DFT results

At the r²SCAN+rVV10 level, a Cl atom (bonded to 3 Rh of the surface) of reacted SiCl4 (split into Cl3Si (on Rh) and Cl (on Rh)) on pristine Rh(111) (1.01 nm⁻² coverage) (remark: other products may be lower) shows a shortest Cl–Rh bond length to the surface of 2.40 angstrom, a d_max(Cl–Rh) to the surface of 2.43 angstrom and a vertical distance above the highest heavy atom of the adsorbate-free surface of 1.9 angstrom.